First-principles data

| crystal | symmetry | system | theory | remark | result |
|---|---|---|---|---|---|
| clean As-terminated Si(001)-(2×1) | - | reaction Te (adatom) + As (top layer) → Te (top layer) + As (adatom) (incorporation of an adatom), 2.36 nm² cell | rev-vdW-DF2//r2SCAN+rVV10 | not checked against measurements | incorporation energy (negative if favourable) 0.87 eV |
| amorphous indium gallium zinc oxide with an atomic ratio of In:Ga:Zn = 10:1:1 | - | O atom (bonded to 3 In and 1 Zn; 3.63 Å from the defect) at an O vacancy holding two H (charge +2; as one H on metal and a hydroxyl; the missing O was bonded to 2 In and 1 Ga; nearest metals Ga at 1.8 Å, In at 2.0 Å, In at 2.3 Å, In at 3.2 Å and In at 3.5 Å) | HSE06 on r2SCAN geometries | such values missed their lab check; a learned potential made the glass | quadrupole coupling C_Q of ¹⁷O -4.43 MHz |
| amorphous Al2SiO5 network | - | reaction Si-O + H2 → Si-H + H-O of one molecule with one Si-O bond, lowest found in a search over such bonds | r2SCAN on r2SCAN+rVV10 geometries | the same calculation in r2SCAN+rVV10 missed its lab check on reaction energies; a learned potential made the glass; the search is unsure in glasses with a metal | reaction energy (from the free gas and the empty glass, negative if favourable) 0.56 eV |
| m-hafnium dioxide | - | vacancy–Y defect pair (V_O–Y_Hf), in its lowest form at each charge | HSE06 hybrid DFT | not checked against measurements | change in formation energy at a hydrostatic volume change of -1.5% (charge +1, Fermi level at the valence band top) 90 meV; change in formation energy at a hydrostatic volume change of +1.5% (charge +1, Fermi level at the valence band top) -103 meV; change in formation energy at -2% biaxial strain in the (001) plane (charge +1, Fermi level at the valence band top) 52 meV; change in formation energy at +2% biaxial strain in the (001) plane (charge +1, Fermi level at the valence band top) -163 meV; change in formation energy at -1% strain under uniaxial stress along [100] (charge +1, Fermi level at the valence band top) 1 meV; change in formation energy at +1% strain under uniaxial stress along [100] (charge +1, Fermi level at the valence band top) -8 meV |
| initially bare anatase TiO2(001), after replacing 7.0 O per nm² by S | - | 1.28 nm² cell | r2SCAN+rVV10 | from a provisional projection; the starting surface has a lower form | mean ICOHP of the intact back bonds to O before the modification (surface Ti bonded to 2 S of the added atoms) -4.18 eV; mean ICOHP of the intact back bonds to O after the modification (surface Ti bonded to 2 S of the added atoms) -4.16 eV |
| C | Fd-3m | As on C's site next to Be on C's site, charge 0, spin 1/2, about C3v symmetry, nucleus: C with 3 C at 1.51 to 1.54 Å and 1 Be at 1.62 Å, 2.49 Å from the atom with the most spin, mean of 3 alike | PBEsol on HSE06 geometries | - | isotropic ¹³C hyperfine coupling a 23.1 MHz; axial ¹³C hyperfine coupling b (A∥ = a + 2b) 12.1 MHz; net spin on the atom (in its Voronoi cell) 0.097 electrons |
| gaseous TeH(CF3) | - | name: hydrido(trifluoromethyl)tellurium | binary-encounter-Bethe (BEB) theory on G0W0 levels//ωB97X-D3(BJ) | not checked against measurements | electron-impact ionization rate coefficient (Maxwellian electrons, kT = 2 eV) 3.4e-16 m³/s; electron-impact ionization rate coefficient (Maxwellian electrons, kT = 3 eV) 2.3e-15 m³/s; electron-impact ionization rate coefficient (Maxwellian electrons, kT = 5 eV) 1.4e-14 m³/s; electron-impact ionization rate coefficient (Maxwellian electrons, kT = 10 eV) 6.7e-14 m³/s |
| clean m-ZrO2(-111) | - | recoil ejection of Zr from the surface, kick along the outward normal to the Zr atom, which has 6 Zr-O bonds to the surface and lies 0.90 Å below the highest atom, 1.33 nm² cell at 0 K | r2SCAN molecular dynamics | not checked against measurements; may be off, as the trajectory didn't conserve energy well; the free atom's calculated spin isn't the real one's; it passes close to another atom | threshold recoil energy (at which the Zr leaves as ZrO2) 17.7 eV |
| near-interface Si vacancy in SiO2/Si0.75Ge0.25(110) with the Si0.75Ge0.25 strained to match Si | - | 6.5 Å into the Si0.75Ge0.25 from interface 2, at a site bonded to 2 Ge + 2 Si | r2SCAN meta-GGA | one site in one model; one charge is only metastable; the same calculation in HSE06 missed its lab check | transition level above valence band of Si0.75Ge0.25 (+2/+1) -0.47 eV; transition level above valence band of Si0.75Ge0.25 (+1/0) -0.34 eV |
| titanium silicocarbide | P6_3/mmc, hexagonal | Mn at the Ti position, the lowest of the inequivalent sites | PBEsol on r2SCAN geometries | - | magnetic moment of Mn 1.72 μB |
| adsorbate-free Co(0001) | - | reaction TiCl4 → TiCl3* + Cl* (dissociative adsorption), 0.84 nm² cell | RPBE//r2SCAN+rVV10 | not checked against measurements | adsorption energy before reaction (negative if bound) -0.38 eV; reaction energy (from the separated reactants to the product) -0.44 eV; reaction energy (from the separated reactants to the product, at the best site found) -0.56 eV |
| (100)-oriented Si0.5Ge0.5 in the 2×1 dimer reconstruction with one chemisorbed H at every dimer atom | - | Cl atom (in Cl3Si; bonded to Si; one of 3 alike) of the adsorbed product of the step Si-H* + SiCl4 → Si-SiCl3* + HCl, coverage 0.82 per nm² | PBEsol ΔSCF on r2SCAN+rVV10 geometries | its lab check passed, but had no case like this; one random arrangement of the alloy; the product may have lower forms | core-level Cl 2p3/2 binding energy (from the vacuum level of the adsorbate-free surface, calibrated to one measured line) 204.35 eV |